Simulation summary

[r²SCAN+rVV10] strained H:Si(001)-2×1 (ε∥ = −3.0%), neutral Bi atom on Si's site, cell area 2.22 nm² (remark: the dopant has lost some of that site's bonds): mean length of the Bi atom's bonds to the host (in the top atomic layer) = 2.66 Å
[r²SCAN+rVV10] clean AlSb (110), neutral Bi atom on Sb's site, 1.61 nm² supercell: mean Bi–host bond length ⟨d⟩ at a site in the outermost atomic layer = 2.74 Å, mean distance from Bi in the second atomic layer to its bonded host neighbours = 2.73 Å, average bond length between Bi in the third atomic layer and its host neighbors = 2.73 Å, fourth-layer mean Bi–host bond length = 2.72 Å, mean Bi-host bond distance (Bi in the 6th atomic layer) = 2.72 Å